Simulation summary

crystal	space group	functional	result
Sc2Pd9Te	P4/mmm	r2SCAN	reflectance (450 nm) 62 %; reflectance (550 nm) 55 %; reflectance (633 nm) 54 %; reflectance (650 nm) 53 %
FrNb(AsO4)2	C2/m, monoclinic	HSE06	computed least direct gap 4.23 eV; computed band gap with spin-orbit coupling 4.18 eV; computed least direct gap with spin-orbit coupling 4.18 eV